Simulation summary

Mg₄Sr in I4/m, #87, (110) surface, 10.2 Å film; r²SCAN+SOC; work function: 3.75 eV
GaScMg in P6̄2m, #189, (101̄0) surface, 6.0 Å film; DFT-PBEsol; work function: 3.27 eV
Sn₂InNi₂ in Pmmn, #59, (100) surface, 6.6 Å film; DFT-PBEsol; work function: 4.49 eV
BaMg2Au, (001) film, about 13 Å thick (on the ordered crystal's own axes); DFT-PBEsol; work function: 3.20 eV
Ta4SnC2P in P-6m2, (11-20) surface, 6.5 Å film; DFT-HSE06; work function: 4.26 eV
BaCu2P4 in Fddd, (010) surface, 7.5 Å film; r²SCAN+SOC (remark: doubtful); work function: 3.48 eV
TaZr₂Si₂ in P4/mbm, #127, (100) surface, 10.2 Å film; DFT-PBEsol; work function: 3.82 eV
MoNi4 in I4/m, (101) surface, 8.9 Å film; DFT-r2SCAN; work function: 4.76 eV
AlPd, film, in (110) orientation,, about 10 Å thick; BLYP; work function: 3.98 eV
In₄IrSc₅ in P4/mmm, #123, (110) surface, 8.9 Å film; DFT-PBEsol; work function: 3.90 eV
AlCuNi in I4mm, #107, (110) surface, 10.3 Å film; DFT-r2SCAN; work function: 4.88 eV
SnPt₂SrAs in P2₁/m, #11, (100) surface, 9.1 Å film; DFT (LDA); work function: 3.95 eV
NbVO₄ in P2/c, #13, (001) surface, 7.5 Å film; DFT-PBEsol; work function: 4.43 eV
Mo₁₀Ta in C2/m, #12, (100) surface, 5.6 Å film; DFT-HSE06; work function: 3.66 eV
ZnAu₃Y₃Mg₂ in Amm2, #38, (010) surface, 6.5 Å film; r²SCAN+SOC; work function: 3.24 eV
CoO2 in R-3m, sheet, 2 layers; rVV10; work function: 7.83 eV
aluminum diboride (AlB₂), film, in (112̄0) orientation,, about 8 Å thick, with Zr for the outermost Al; MS-PBEl; work function: 3.66 eV
La8PdSn2, (001) film, about 13 Å thick (on the ordered crystal's own axes), with Lu for the outermost La; DFT-r2SCAN; work function: 3.22 eV
TiWSiGe₃ in C2, #5, (100) surface, 10.5 Å film; DFT-r2SCAN; work function: 4.52 eV
NiNbTa in Fddd, #70, (010) surface, 8.4 Å film; MVS; work function: 4.25 eV
ScHf3Pt2, (110) film, about 8 Å thick (on the ordered crystal's own axes); DFT-HSE06; work function: 3.28 eV
PdPtSc₂, film, in (110) orientation,, about 9 Å thick, with Ru for the outermost Pd; DFT-HSE06; work function: 3.93 eV
La₃PSe₂ in C2/m, #12, (010) surface, 19.1 Å film; r²SCAN+SOC; work function: 2.43 eV
manganese (Mn) in P6₃/mmc, #194, (0001) surface, 9.9 Å film; DFT-PBEsol; work function: 5.20 eV [measured: Mn (I-43m): work function 3.95 eV]
SnRu₂Mg₂ in P4/mbm, #127, (100) surface, 13.2 Å film; DFT-HSE06; work function: 3.92 eV
GaAu₂LaSi in P4/nmm, #129, (100) surface, 10.8 Å film; DFT-HSE06; work function: 4.10 eV
GaFeSc₄, film, in (010) orientation,, about 12 Å thick (on the ordered crystal's own axes), with Hf for the outermost Sc; DFT-HSE06; work function: 3.56 eV
CuPt₂Ti in I4/mmm, #139, (100) surface, 7.8 Å film; TASK; work function: 4.57 eV
WTaS₃Se, 2D sheet; DFT-PBEsol (remark: doubtful); work function: 5.53 eV
Al₂Zn₂Pd₃ in R3̄m, #166, (0001) surface, 20.4 Å film; r²SCAN-L; work function: 4.27 eV
Mn₃B₂ in P4/mbm, #127, (101) surface, 6.4 Å film; AM05; work function: 3.99 eV
Al₄CuTi₅ in P4/mmm, #123, (101) surface, 5.5 Å film; DFT (LDA); work function: 3.54 eV